L10 PtZn, r2SCAN lattice parameters and atomic positions by r²SCAN + Boltzmann transport with a constant mean free path (remark: not checked against measurements) → three-axis-averaged transverse orbital Δρ/ρ(0) at Bℓ = 100 T nm (ℓ the mean free path) 0.37 %, three-axis-averaged transverse orbital Δρ/ρ(0) at Bℓ = 1000 T nm (ℓ the mean free path) 17 %, orbital contribution to the longitudinal magnetoresistance at Bλ = 100 T nm, averaged over x, y and z 0.078 %, orbital contribution to the longitudinal magnetoresistance at Bλ = 1000 T nm, averaged over x, y and z 1.7 %
CuAl$_{2}$ in I4/mcm, no. 140, interstitial C-C pair, θ phase, 96-site supercell, C–C distance 5.16 Å, no common host neighbours, each C coordinated by 4 Al by RPBE on rescaled r²SCAN geometries (remark: not checked against measurements; may not be converged with the k-mesh) → E$_{b}$ (positive if bound) -0.013 eV
fourth transition state in the aqueous cleavage of the Ge-O bond of GeCl3-OGeH3 (a cluster model of GeO2) by water, 3 further explicit waters, in pure water, associative path; at this point: Ge-O breaks by B3LYP-D4/C-PCM (remark: the vibrations don't confirm a saddle) → internuclear distance of the scissile Ge–O bond to the leaving group 2.572 Å, magnitude of the imaginary vibrational frequency 9 cm-1
CNC(CH₃)NC(ads) on Rh(111) by rev-vdW-DF2 → net adsorbate charge (Bader partitioning of the electron density) -0.55 e, work function change upon adsorption at one adsorbate per 1.01 nm² -0.42 eV, maximum harmonic vibrational wavenumber of the adsorbate 3066 cm-1
a-InGaZnO$_{4}$ model prepared by cooling at 270 K/ps, Zn atom (bonded to 4 O; 3.76 Å from the defect) at an O vacancy holding one H (charge -1; as H on metal; the missing O was bonded to 2 In, 1 Ga and 1 Zn; nearest metals Zn at 1.8 Å, In at 1.8 Å, Ga at 1.9 Å, In at 2.7 Å and Ga at 3.3 Å) by LAK on r²SCAN geometries (remark: such values missed their lab check; a learned potential made the glass; it may ionize in a larger cell; metals trap two of the electrons, and in HSE06 such forms are almost never as stable as charge +1; includes a lasting rearrangement of the glass) → ⁶⁷Zn quadrupole coupling constant (C_Q) 25.6 MHz
the gas-phase reaction Co(mmp)2 → Co(mmp) + mmp, mmp: 1-methoxy-2-methyl-2-propoxo by r²SCAN-D4//PBE0-D3(BJ) (remark: not checked against measurements; a ground state's spin is unsure) → bond strength as the dissociation enthalpy at T = 298 K 427.4 kJ/mol
Ga-doped wurtzite ZnO with Ga on 8.33% of cation sites and charge-compensating vacancies on 4.17% of cation sites, cell and ions relaxed to zero stress, one Zn$_{42}$Ga$_{4}$O$_{48}$ SQS cell, single ferroelectric domain by PBEsol (remark: not checked against measurements; the gap is narrow, which makes responses unsure) → elastic stiffness C$_{11}$ 183 GPa, elastic stiffness C$_{12}$ 107 GPa, elastic stiffness C$_{13}$ 94 GPa, elastic stiffness C$_{33}$ 191 GPa, elastic stiffness C$_{44}$ 35 GPa
the Al vacancy on fcc Al(210), ideal cut by r²SCAN (remark: not checked against measurements; this ideal face wouldn't be stable in equilibrium) → harmonic TST attempt frequency for the hop across [001] 6.1 THz, TS imaginary frequency, magnitude, across [001] 2.7 THz
H interstitial in a stack of amorphous ZrO$_{2}$ between two TiN(001) electrodes, 8.4 Å from the electrode's outer plane at interface 1, in the amorphous ZrO$_{2}$, 8.6×10¹³ per cm² by HSE06 (remark: one site in one model) → Bader electrons gained by the electrode from the defect 0.01, shortest bond distance from the H atom, to a neighboring Zr 1.98 Å, Bader charge of the H atom -0.56 e
a shorted capacitor of tetragonal (P4mm) KNbO3 (001) between Ir(001) electrodes, 17 cation planes thick, ending in KO, fcc Ir strained to fit the film, abrupt single-domain model by PBEsol on r²SCAN+rVV10 geometries (remark: the same calculation in HSE06 missed its lab check; carriers spilled into the film in r2SCAN+rVV10, so barriers and fields reflect a pinned band edge, not the interface) → conduction-band offset from the electrode Fermi level (P away from the interface) 0.35 eV, electron injection barrier at the electrode to which the polarization points -0.11 eV, E$_{F}$ − E$_{V}$ at the interface that the polarisation points away from 1.19 eV, p-type SBH (polarization into the interface) 1.66 eV
gaseous SnBr2, name: tin dibromide by ωB97M-V//ωB97X-D3(BJ) → energy of the optimised cation relative to the vertically ionised molecule -0.23 eV, energy of the relaxed anion relative to the anion at the neutral geometry -0.23 eV
Pca2₁ HfO$_{2}$ with 3.12% Ba on cation sites, compensated by vacancies on 1.56% of O sites, (001) film, equibiaxial strain -1%, one SQS realization, cell contents Hf$_{31}$BaO$_{63}$ by r²SCAN+rVV10 → calculated density 10.513 g/cm3, effective IR-active phonon frequency 315 cm-1
single W adatom on the W_0.75Mn_0.25 surface alloy on W(110) (alloyed in the top layer only) by transition-state theory on PBEsol (remark: not checked against measurements; the added element's arrangement is assumed) → rate constant k$_{hop}$(25 °C) per path, easiest direction 1.3e-15 s⁻¹, rate constant k$_{hop}$(100 °C) per path, easiest direction 3.8e-10 s⁻¹, rate constant k$_{hop}$(250 °C) per path, easiest direction 0.00065 s⁻¹, rate constant k$_{hop}$(400 °C) per path, easiest direction 1.9 s⁻¹
Σ53 (720)[001] symmetric tilt grain boundary in fcc Cu by LAK + Landauer transport (remark: the same calculation in r2SCAN missed its lab check) → RA 0.143 fΩ m², electron reflection coefficient R (mean) 14.0 %, G/A (Landauer) 0.9770 ×10¹⁵ S/m²
gas-phase reaction GaF3(NMe3) → GaF3 + NMe3 by PBE0-D3(BJ) (remark: this method missed its lab check) → bond strength as the dissociation enthalpy at T = 298 K 175.1 kJ/mol, reaction entropy at 298 K and 1 bar 163 J/(mol K)
SiCH₃(ads) on Ni(111) by rev-vdW-DF2 → shortest Si–Ni bond length between adsorbate and surface 2.19 Å, d_C–H of the adsorbed species 1.10 Å, d_C–Si of the adsorbed species 1.87 Å